{"formula": "orthorhombic Ga2In2BN5", "sg": "Imm2, No. 44", "xc": "PBEsol", "ΔH_f [eV atom⁻¹]": -0.18}